Simulation summary

Crystal & Symmetry & Functional & ρ [g/cm³] & ΔE vs. competing phases [meV/atom] & E$_{coh}$ per atom [eV atom⁻¹] & N(E$_{F}$) [per eV per atom] \\
\hline
CrTi$_{2}$O$_{6}$ & Pmma & DFT-r2SCAN & 4.46 & 25 & 6.24 & 0.07 \\